According to HISS, a V_O filled by two H in amorphous Ga-Zn-O, Ga:Zn = 1:5 (averaged across sites) (remark: a learned potential made the glass; not checked against measurements) has a lowest single-hop barrier (charge 0, H moves among the metals) of 0.76 eV, a lowest single-hop barrier (charge 0, from two H on metals to one H on metal and a hydroxyl) of 2.25 eV and a lowest single-hop barrier (charge 0, from two H on metals to H2) of 2.16 eV.
According to DFT (r2SCAN), interstitial hydrogen in amorphous InGaZnO4 (averaged across sites) (remark: a learned potential made the glass; not checked against measurements) has a lowest single-hop barrier (charge +1, the proton moves to another O) of 0.66 eV.
According to hybrid DFT (HSE06), an O vacancy in amorphous In-Ga-Zn oxide (In:Ga:Zn = 1:2:1) (mean over 6 sites with 1 In + 2 Ga around the O site) (remark: a learned potential made the glass; not checked against measurements) has a lowest single-hop barrier (charge +2, the vacancy moves) of 0.65 eV.
At the DD-PBE0 level, an O vacancy in amorphous In-Ga-Zn oxide (In:Ga:Zn = 2:1:3) (mean over sites) (remark: a learned potential made the glass; not checked against measurements; in r2SCAN it would probably ionise first at most sites; a larger cell would probably lower r2SCAN's barrier at most sites) shows a lowest single-hop barrier (charge 0, the vacancy moves) of 1.62 eV.